I⁻ formation from gas-phase RhI by electron attachment with loss of atomic Rh | ωB97M-V//ωB97X-D3(BJ) (remark: not checked against measurements; a ground state's spin is unsure; an atom's spin-orbit lowering may be too small) | thermochemical threshold at 0 K -0.19 eV